Calculated properties

crystal; symmetry; theory; ε1 at 633 nm; Im(ε) at 633 nm
trigonal RhPd₂Sb₆; P3̄1m; r²SCAN; -0.95; 33
Ba2RhAuGe; P4/nmm; r²SCAN; -2.3; 10
CaEuTe2; R-3m; r²SCAN+rVV10; 6.8; 0.84
Sr3Zn2Sn4; C2/m; r²SCAN; 8.4; 21
orthorhombic YCuZn; Pnma; r²SCAN; -10; 13
orthorhombic BaGa₂Sn₄; Cmmm; r²SCAN; -13; 19
orthorhombic NbNiAs₂; Pnma; r²SCAN; 5.5; 19
TbAs; Fm-3m; r²SCAN; 7.6; 10
Ti₃C₂ MXene; P6₃/mmc; r²SCAN; 1.4; 19
orthorhombic Sn₃Se₂S; Immm; r²SCAN+rVV10; 17; 37
tetragonal VMo₂O₆; P4₂/mnm; r²SCAN+U; 2.2; 3.0
orthorhombic Ba₂AuZn; Amm2; r²SCAN; -9.0; 8.0